DFT results

## Be2TeSe (space group P-4m2)
PBEsol results
density ρ: 4.793 g/cc
average nearest-neighbor distance: 2.298 Å
mean Te–neighbor distance (4 nearest neighbors): 2.396 Å
mean Se–neighbor distance (4 nearest neighbors): 2.266 Å

## rock-salt ZnO (space group Fm-3m)
PBEsol results
density ρ: 6.963 g/cc
average nearest-neighbor distance: 2.133 Å
a: 4.266 Å
average of the 6 shortest interatomic distances from the Zn site: 2.133 Å
measured: density = 6.91 g/cm³ (rock salt), a = 4.275 Å (rocksalt, high-pressure phase, zero-pressure cell, X-ray diffraction)